1. Na2LiSbS4 (I-42m): r2SCAN density 2.88 g/cm³, energy above competing phases 33 meV/atom, cohesive energy 3.19 eV/atom
2. LuPd<sub>2</sub>Au (No. 139): r2SCAN density 14.03 g/cm³, energy above competing phases 28 meV/atom, cohesive energy 4.88 eV/atom, states at Fermi level 0.23 per eV per atom